First-principles data

R-Nb2O5 (+0.75% biaxial strain in the (100) plane) was studied in GGA-PBEsol, where its hole effective mass (harmonic mean over directions) equals 1.969 mₑ, its E_strain equals 1.108 meV/atom and its average in-plane stress (σxx + σyy)/2 (tensile > 0) equals 1.675 GPa.

KBaAs (F-43m, no. 216) (on the lattice of KBaSb) was studied in GGA-PBEsol (remark: doubtful), where its hole effective mass (harmonic mean over directions) equals 1.305 mₑ.

Within WC, K2TiBr4I2 (C2/m, no. 12) (at 1.5 GPa) is found to have a hole effective mass (harmonic mean over directions) of 0.950 mₑ.

Within GGA-PBEsol, cristobalite-type GeO2 (P4_12_12, no. 92) (+2.4% biaxial strain in the (100) plane) is found to have a hole effective mass (harmonic mean over directions) of 2.950 mₑ, an E_strain of 1.724 meV/atom and an average in-plane stress (σxx + σyy)/2 (tensile > 0) of 1.087 GPa.

CH4 (I-43m) (at 1.5 GPa) was studied in r2SCAN+D3(BJ) (remark: doubtful: two programs disagree under rVV10), where its hole effective mass (harmonic mean over directions) equals 1.547 mₑ.

In2Al3P5 (R3m, no. 160) was studied in r²SCAN, where its hole effective mass (harmonic mean over directions) equals 0.320 mₑ.

Within TASK, Pb3SnS3Se (R3m) (remark: doubtful) is found to have a hole effective mass (harmonic mean over directions) of 0.153 mₑ.

Within AM05, Pb3ZrTiSnO9 (Cm, no. 8) is found to have a hole effective mass (harmonic mean over directions) of 0.718 mₑ.

Ga2SnGeO7 (Cm) (on the lattice of In2SnGeO7) was studied in SG4 (remark: doubtful), where its hole effective mass (harmonic mean over directions) equals 1.735 mₑ.

Within LAK, KBa2BiO5 (Immm, no. 71) (-1.5% biaxial strain in the (010) plane) (remark: doubtful) is found to have a hole effective mass (harmonic mean over directions) of 1.898 mₑ.

Within rev-vdW-DF2, Br3F (Cmc2_1, no. 36) is found to have a hole effective mass (harmonic mean over directions) of 2.228 mₑ.

Within DFT-LDA, Mg3Cd3Se2Te4 (P3m1, no. 156) is found to have a hole effective mass (harmonic mean over directions) of 0.276 mₑ.

Within GLLB-SC, SrMoO4 (I41/a) (at 16 GPa) (remark: doubtful) is found to have a hole effective mass (harmonic mean over directions) of 3.305 mₑ.

LiCdInSe3 (Cm) (+3% biaxial strain in the (010) plane) was studied in TASK (remark: doubtful), where its hole effective mass (harmonic mean over directions) equals 0.642 mₑ.

GeSiCSn (I2_12_12_1, no. 24) (+2% uniaxial strain along [010]) was studied in GGA-PBEsol (remark: doubtful), where its hole effective mass (harmonic mean over directions) equals 0.467 mₑ.

Within optB88-vdW, thortveitite-type Zn2V2O7 (+3.6% shear strain between [010] and [100]) is found to have a hole effective mass (harmonic mean over directions) of 1.948 mₑ.